Compound & Space group & Theory & Remark & Energy relative to the composition-weighted average of WAlO$_{4}$ and WInO$_{4}$ in their C2/m forms [meV atom⁻¹] \\
\hline
W$_{2}$AlInO$_{8}$ & Cm & DFT (LDA) & doubtful: it includes the strain energy of another functional's geometry & 15.60 \\